DFT results

Formula & Space group & Theory & Remark & Electronic thermal conductivity by Wiedemann Franz at 300 K [W/(m K)] & Bulk over shear modulus & Longitudinal sound speed [km/s] & Transverse sound speed [km/s] & Mean sound speed [km/s] & Debye temperature [K] & Minimum lattice thermal conductivity [W/(m K)] \\
\hline
Ga2TaZr3 & Fmm2 & r2SCAN meta-GGA & metallic, and in good metals electrons carry most of the heat & 18 & 1.64 & 5.30 & 3.07 & 3.41 & 379 & 0.89 \\
Pd5Se2 & C2/c & r2SCAN meta-GGA & metallic, and in good metals electrons carry most of the heat & 6.8 & 5.01 & 4.04 & 1.60 & 1.82 & 213 & 0.62 \\
GaNi4La & Cmmm & r2SCAN meta-GGA & metallic, and in good metals electrons carry most of the heat & 38 & 2.36 & 5.08 & 2.64 & 2.96 & 360 & 0.97 \\
InCu3S4 & I-42m & r2SCAN meta-GGA & metallic, and in good metals electrons carry most of the heat & 26 & 3.79 & 4.86 & 2.15 & 2.42 & 270 & 0.71 \\
Ti4HfN4 & I4/m & r2SCAN meta-GGA & metallic, and in good metals electrons carry most of the heat & 18 & 1.77 & 7.76 & 4.40 & 4.90 & 656 & 1.9 \\
YScRuAg & P4mm & r2SCAN meta-GGA & metallic, and in good metals electrons carry most of the heat & 49 & 2.40 & 4.55 & 2.35 & 2.64 & 290 & 0.70 \\
Pd2Sr3P4 & C2/m & r2SCAN meta-GGA & metallic, and in good metals electrons carry most of the heat & 8.7 & 1.73 & 5.10 & 2.91 & 3.24 & 346 & 0.78 \\
ZnPt3B & R-3m & r2SCAN meta-GGA & metallic, and in good metals electrons carry most of the heat & 21 & 2.80 & 4.23 & 2.08 & 2.33 & 287 & 0.79 \\